At the r²SCAN level, rhombohedral Fe2Be17 in R-3m shows a crystal density of 2.84 g/cm³, an energy relative to competing phases of 15 meV atom⁻¹, a cohesive energy (E_coh) of 3.95 eV atom⁻¹ and a DOS at the Fermi level of 0.23 per eV per atom.